Calculated properties

compound & symmetry & case & functional & remark & result & measured \\
\hline
orthorhombic BaHfO$_{7}$Ti$_{2}$ & Imma & at p = 12 GPa & r2SCAN+rVV10 & - & V/N 12 A^3/atom & - \\
WO3 & P4/nmm & -3% biaxial strain in the (001) plane & DFT-PBE & - & lowest q = 0 optical phonon frequency ν$_{opt}$ (minus sign if imaginary) -146.6 cm^-1 & - \\
cubic GeSb & Fm$\bar{3}$m & - & DFT-PBE & - & lattice constant a 5.821 angstrom; mass density 6.546 g/cm3; average nearest-neighbor distance ⟨d$_{NN}$⟩ 2.911 angstrom; shortest center-to-vertex distance in the Ge coordination polyhedron 2.911 angstrom; maximum first-shell Ge–neighbour separation r$_{max}$ 2.911 angstrom & - \\
cubic NiSiV & F$\bar{4}$3m & - & DFT (LDA) & doubtful: it includes the strain energy of another functional's geometry & formation energy from the elements -0.4 eV/atom & - \\
rhombohedral SbI3 & R-3 & -0.5% biaxial strain in the (0001) plane & DFT-r2SCAN & - & calculated minimum direct band gap 2.263 eV & unstrained SbI3 (R-3): band gap = 2.2 eV \\
rhombohedral Cd$_{5}$STe$_{4}$ & R3m & +0.8% strain applied along the [11$\bar{2}$0] axis & vdW-DF-C09 & - & calculated minimum direct band gap 0.309 eV & - \\
monoclinic NaNiO$_{8}$Sn$_{3}$ & Cm & - & PBE+U & - & largest local magnetic moment (spin contribution) 1.420 μB & - \\
Ge3Si & R-3m & +1% biaxial strain in the (0001) plane & Tersoff (force field) & without LO-TO splitting & top zone-centre optical mode 494 cm^-1 & - \\
monoclinic AgCl$_{6}$Li$_{5}$ & C2/m & ε$_{biax}$ = +2% in the (010) plane & PET-OMAD-S+D3(BJ) (machine-learned potential) & - & E(ε) − E(0) 3.145 meV atom⁻¹; average in-plane stress (tensile positive) 1.521 GPa & - \\
cubic EuH$_{2}$ & Fm$\bar{3}$m & - & DFT-PBEsol & - & mass density 6.241 g/cm3; average nearest-neighbor distance ⟨d$_{NN}$⟩ 2.370 angstrom; lattice constant a 5.472 angstrom; minimum distance from Eu to any other atom 2.370 angstrom & - \\
monoclinic AlNbO$_{4}$ & P2/c & - & SevenNet-l3i5 (machine-learned potential) & - & bulk modulus 195 GPa & - \\
trigonal HfN$_{3}$TiZr & P3m1 & ε$_{biax}$ = -3% in the (0001) plane & revPBE & doubtful: the k-mesh, or the interpolation on it, may be too coarse & density of states N(E) averaged over approximately E$_{F}$ ± 0.2 eV 0.331 states/eV per atom & - \\
monoclinic GeN$_{2}$OSi & Cm & -1.5% biaxial strain parallel to (001), zero out-of-plane strain & DFT-PBE & - & lowest q = 0 optical phonon frequency ν$_{opt}$ (minus sign if imaginary) 208.7 cm^-1 & - \\
rhombohedral GeSb$_{2}$Se$_{4}$ & R$\bar{3}$m & - & vdW-DF-C09 & doubtful & density of states N(E) averaged over approximately E$_{F}$ ± 0.2 eV 0.308 states/eV per atom & - \\
CuBiBr4 & R-3m & - & DFT-r2SCAN & - & formation energy from the elements -0.5 eV/atom & - \\
monoclinic CGeSi$_{2}$ & Cm & - & LAK & - & density of states N(E) averaged over approximately E$_{F}$ ± 0.2 eV 0.064 states/eV per atom & - \\